bare W(110), HfCl4 adsorbed on a full inhibitor layer of CF3COOH (bound by CF3COOH → C2OF3* + O* + ½ H2; 3.4 per nm²), 1.48 nm² cell by rev-vdW-DF2//r2SCAN+rVV10 (remark: not checked against measurements) -> molecular adsorption energy (negative if bound) -0.92 eV
model native oxide of Cu: Cu2O(100), bridging OH coverage 5.6 per nm², H2O adsorbed on a full inhibitor layer of bis(dimethylamino)dimethylsilane (bound by SiMe2(NMe2)2 + H* → SiC4H12N* + C2H7N; 1.4 per nm²), simulation cell cross-section 1.43 nm² by r2SCAN+rVV10 (remark: this method missed its lab check on layers' densities and losses) -> molecular adsorption energy (negative if bound) -0.69 eV
a-Al2O3 with an OH site density of 7.2 sites/nm², GaCl3 adsorbed on a full inhibitor layer of (dimethylamino)trimethylsilane (bound by SiMe3(NMe2) + H* → SiC3H9* + C2H7N; 2.7 per nm²), simulation cell cross-section 1.11 nm² by HSE06-D3(BJ)//r2SCAN+rVV10 (remark: not checked against measurements; one patch of a glass that a learned potential made; the slab has a lower form) -> molecular adsorption energy (negative if bound) -1.37 eV
a-SiO2 with an OH site density of 4.1 sites/nm², Mo(CO)6 adsorbed on a full inhibitor layer of 1,2,4-triazole (bound by triazole + OH* → C2H2N3* + H2O; 3.4 per nm²), less one molecule per cell,, simulation cell cross-section 1.45 nm² by HSE06-D3(BJ)//r2SCAN+rVV10 (remark: not checked against measurements; one patch of a glass that a learned potential made; the slab has a lower form) -> molecular adsorption energy (negative if bound) -0.73 eV
NH-terminated TiN(111) (a full NH monolayer on the sites of the next N layer), aniline adsorbed, simulation cell cross-section 0.93 nm² by optB88-vdW//r2SCAN+rVV10 (remark: not checked against measurements) -> molecular adsorption energy (negative if bound) -0.66 eV
amorphous HfO2 with 6.7 OH per nm², (cyclopentadienyl)tris(dimethylamido)hafnium adsorbed on a full inhibitor layer of pyrrole (bound by pyrrole + OH* → C4H4N* + H2O; 3.3 per nm²), less one molecule per cell,, 1.19 nm² cell by r2SCAN+rVV10 (remark: not checked against measurements; one patch of a glass that a learned potential made) -> molecular adsorption energy (negative if bound) -1.38 eV
bare Mo(110) surface, tetrakis(dimethylamido)molybdenum adsorbed on a full inhibitor layer of acetylacetone (enol) (bound by Hacac → C5H7O2* + ½ H2; 3.3 per nm²), less one molecule per cell,, simulation cell cross-section 1.54 nm² by rev-vdW-DF2//r2SCAN+rVV10 (remark: not checked against measurements) -> molecular adsorption energy (negative if bound) -0.83 eV
amorphous Si3N4 with 4.3 NH2 and 4.3 NH per nm², RuO4 adsorbed on a full inhibitor layer of methanesulfonic acid (bound by MeSO3H + NH2* → CH3SO3* + NH3; 3.4 per nm²), 1.16 nm² cell by rev-vdW-DF2//r2SCAN+rVV10 (remark: not checked against measurements; one patch of a glass that a learned potential made; the slab has a lower form) -> molecular adsorption energy (negative if bound) -0.43 eV
bare Cu(111) surface, bis(cyclopentadienyl)cobalt adsorbed on a full inhibitor layer of acetylacetone (enol) (bound by Hacac → C5H7O2* + ½ H2; 2.7 per nm²), simulation cell cross-section 1.48 nm² by optB88-vdW//r2SCAN+rVV10 (remark: not checked against measurements; the inhibitors move aside, over an unknown barrier) -> molecular adsorption energy (negative if bound) -0.91 eV
a-Ta2O5 with an OH site density of 4.7 sites/nm², HfCl4 adsorbed on a full inhibitor layer of trimethoxy(propyl)silane (bound by Si(nPr)(OMe)3 + H* → SiC5H13O2* + CH4O; 1.6 per nm²), less one molecule per cell,, simulation cell cross-section 1.27 nm² by rev-vdW-DF2//r2SCAN+rVV10 (remark: not checked against measurements; one patch of a glass that a learned potential made; the slab has a lower form) -> molecular adsorption energy (negative if bound) -1.53 eV
Si(110), with one H on each top Si atom, SiCl4 adsorbed, 1.25 nm² cell by r2SCAN+rVV10 (remark: not checked against measurements) -> molecular adsorption energy (negative if bound) -0.30 eV
bare Ru(0001) surface, tetrakis(dimethylamido)hafnium adsorbed on a full inhibitor layer of N,N-dimethylaniline (bound by PhNMe2 → C8H10N* + ½ H2; 1.9 per nm²), less one molecule per cell,, simulation cell cross-section 1.57 nm² by optB88-vdW//r2SCAN+rVV10 (remark: not checked against measurements) -> molecular adsorption energy (negative if bound) -1.99 eV